crystal  case  theory  remark  result
amorphous In-Ga-Zn oxide (In:Ga:Zn = 4:1:1)  Zn atom (bonded to 4 O; 2.02 Å from the defect) at an O vacancy holding one H (charge -1; as H on metal; the missing O was bonded to 2 In, 1 Ga and 1 Zn; nearest metals Zn at 2.0 Å, In at 2.2 Å, In at 2.3 Å, Ga at 2.5 Å and Ga at 3.3 Å)  LAK on r2SCAN geometries  such values missed their lab check; a learned potential made the glass; it may ionize in a larger cell; metals trap two of the electrons, and in HSE06 such forms are almost never as stable as charge +1  ⁶⁷Zn quadrupolar coupling constant C_Q -32.0 MHz
non-crystalline In-Zn oxide of metal composition In:Zn = 1:2  Zn atom (bonded to 4 O at 1.91 to 2.09 Å), defect-free, melt-quenched sample 3  LAK on r2SCAN geometries  such values missed their lab check; a learned potential made the glass  ⁶⁷Zn quadrupolar coupling constant C_Q 26.9 MHz
non-crystalline In-Zn oxide of metal composition In:Zn = 1:5  Zn atom (bonded to 3 O and 1 H; to 3 O without the defect; 1.68 Å from the defect) at interstitial H (charge -1; as H on metal; nearest metals Zn at 1.7 Å, Zn at 1.7 Å, Zn at 2.9 Å, Zn at 3.1 Å and Zn at 3.2 Å)  LAK on r2SCAN geometries  such values missed their lab check; a learned potential made the glass; usually not the lowest form at this charge  ⁶⁷Zn quadrupolar coupling constant C_Q 19.1 MHz
non-crystalline In-Zn oxide of metal composition In:Zn = 1:1  Zn atom (neighbours O at 1.93, 1.97 and 2.00 Å; H at 1.68 Å; nearest metal Zn at 2.77 Å; 1.68 Å from the defect) at an O vacancy holding one H (charge +1; as H on metal; the missing O was bonded to 1 In and 2 Zn; nearest metals Zn at 1.7 Å, Zn at 1.9 Å, In at 2.2 Å, Zn at 3.3 Å and Zn at 3.5 Å)  LAK on r2SCAN geometries  such values missed their lab check; a learned potential made the glass  ⁶⁷Zn quadrupolar coupling constant C_Q 17.1 MHz; quadrupolar asymmetry parameter η$_{Q}$ 0.52
amorphous In-Zn oxide (In:Zn = 1:3)  Zn atom (bonded to 5 O; 3.64 Å from the defect) at interstitial H (charge -1; as H on metal; nearest metals Zn at 1.6 Å, Zn at 1.7 Å, Zn at 2.7 Å, In at 2.9 Å and Zn at 3.2 Å)  LAK on r2SCAN geometries  such values missed their lab check; a learned potential made the glass; usually not the lowest form at this charge; includes a lasting rearrangement of the glass  ⁶⁷Zn quadrupolar coupling constant C_Q 29.3 MHz
non-crystalline Ga-Zn oxide of metal composition Ga:Zn = 1:1  Zn atom (bonded to 4 O; 3.03 Å from the defect) at an O vacancy with one H 2.2 Å away (charge -1; as H on metal; the missing O was bonded to 1 Ga and 3 Zn; the metals nearest to the vacant site are Ga at 1.5 Å, Zn at 1.7 Å, Zn at 1.8 Å, Zn at 2.0 Å and Ga at 3.3 Å)  LAK on r2SCAN geometries  such values missed their lab check; a learned potential made the glass; metals trap two of the electrons; the sign means little, as η is near 1  ⁶⁷Zn quadrupolar coupling constant C_Q -23.3 MHz
amorphous InGaZnO$_{4}$ (a-InGaZnO$_{4}$)  Zn atom (bonded to 3 O; to 4 O without the defect; 2.26 Å from the defect) at an O vacancy (charge +2; the missing O was bonded to 4 Zn; nearest metals Zn at 2.3 Å, Zn at 2.4 Å, Zn at 2.4 Å, Zn at 3.3 Å and Zn at 3.4 Å)  HSE06 on r2SCAN geometries  such values missed their lab check; a learned potential made the glass  ⁶⁷Zn quadrupolar coupling constant C_Q 47.7 MHz
non-crystalline Ga-Zn oxide of metal composition Ga:Zn = 1:5  Zn atom (bonded to 3 O; to 4 O without the defect; 2.43 Å from the defect) at an O vacancy holding one H (charge +1; as H on metal; the missing O was bonded to 5 Zn; nearest metals Zn at 2.1 Å, Zn at 2.1 Å, Zn at 2.4 Å, Zn at 2.4 Å and Zn at 2.8 Å)  DFT-r2SCAN  such values missed their lab check; a learned potential made the glass  ⁶⁷Zn quadrupolar coupling constant C_Q 53.1 MHz; quadrupolar asymmetry parameter η$_{Q}$ 0.60
amorphous indium gallium zinc oxide with an atomic ratio of In:Ga:Zn = 1:3:6  Zn atom (bonded to 4 O; 3.53 Å from the defect) at an O vacancy (charge 0; the missing O was bonded to 1 Ga and 3 Zn; nearest metals Ga at 1.6 Å, Zn at 1.7 Å, Zn at 1.8 Å, Zn at 2.7 Å and Zn at 3.0 Å)  HSE06 on r2SCAN geometries  such values missed their lab check; a learned potential made the glass  ⁶⁷Zn quadrupolar coupling constant C_Q 15.7 MHz
amorphous Ga-Zn oxide (Ga:Zn = 5:1)  Zn atom (bonded to 4 O; to 3 O without the defect; 3.96 Å from the defect) at an O vacancy holding two H (charge +2; as one H on metal and a hydroxyl; the missing O was bonded to 3 Ga; nearest metals Ga at 1.6 Å, Ga at 2.6 Å, Ga at 3.0 Å, Ga at 3.3 Å and Ga at 3.3 Å)  LAK on r2SCAN geometries  such values missed their lab check; a learned potential made the glass  ⁶⁷Zn quadrupolar coupling constant C_Q -13.1 MHz
amorphous In-Ga-Zn oxide (In:Ga:Zn = 3:1:1)  Zn atom (bonded to 4 O; 3.85 Å from the defect) at an O vacancy (charge 0; the missing O was bonded to 2 In and 2 Zn; nearest metals Zn at 1.6 Å, Zn at 1.8 Å, In at 1.8 Å, In at 2.5 Å and Zn at 3.7 Å)  DFT-r2SCAN  such values missed their lab check; a learned potential made the glass; the sign means little, as η is near 1  ⁶⁷Zn quadrupolar coupling constant C_Q 21.1 MHz; quadrupolar asymmetry parameter η$_{Q}$ 0.91
amorphous indium gallium zinc oxide with an atomic ratio of In:Ga:Zn = 1:1:2  Zn atom (bonded to 3 O; to 4 O without the defect; 2.18 Å from the defect) at an O vacancy holding one H (charge -1; as H on metal; the missing O was bonded to 1 In, 1 Ga and 2 Zn; nearest metals In at 1.7 Å, Zn at 2.1 Å, Zn at 2.2 Å, Ga at 2.6 Å and Ga at 3.5 Å)  LAK on r2SCAN geometries  such values missed their lab check; a learned potential made the glass; metals trap two of the electrons, and in HSE06 such forms are almost never as stable as charge +1; the sign means little, as η is near 1  ⁶⁷Zn quadrupolar coupling constant C_Q 17.2 MHz
amorphous Ga-Zn oxide (Ga:Zn = 1:2)  Zn atom (bonded to 4 O; 2.68 Å from the defect) at interstitial H (charge +1; as a hydroxyl; nearest metals Ga at 2.2 Å, Ga at 2.4 Å, Zn at 2.5 Å, Zn at 2.7 Å and Zn at 2.9 Å)  LAK on r2SCAN geometries  such values missed their lab check; a learned potential made the glass; the sign means little, as η is near 1  ⁶⁷Zn quadrupolar coupling constant C_Q -23.4 MHz
non-crystalline In-Zn oxide of metal composition In:Zn = 2:1  Zn atom (bonded to 4 O; 3.99 Å from the defect) at an O vacancy (charge 0; the missing O was bonded to 2 In and 1 Zn; nearest metals In at 1.5 Å, In at 1.9 Å, Zn at 2.1 Å, Zn at 3.6 Å and In at 3.6 Å)  DFT-r2SCAN  such values missed their lab check; a learned potential made the glass; includes a lasting rearrangement of the glass  ⁶⁷Zn quadrupolar coupling constant C_Q 32.7 MHz; quadrupolar asymmetry parameter η$_{Q}$ 0.27
amorphous In-Zn oxide (In:Zn = 5:1)  Zn atom (bonded to 4 O at 1.97 to 2.08 Å), defect-free, quenched sample 4  LAK on r2SCAN geometries  such values missed their lab check; a learned potential made the glass  ⁶⁷Zn quadrupolar coupling constant C_Q -18.5 MHz
amorphous indium gallium zinc oxide with an atomic ratio of In:Ga:Zn = 2:1:2  Zn atom (bonded to 4 O; 3.87 Å from the defect) at interstitial H (charge -1; as H on metal; nearest metals In at 1.8 Å, In at 2.0 Å, Zn at 2.4 Å, Zn at 2.7 Å and In at 3.2 Å)  LAK on r2SCAN geometries  such values missed their lab check; a learned potential made the glass; usually not the lowest form at this charge  ⁶⁷Zn quadrupolar coupling constant C_Q -21.2 MHz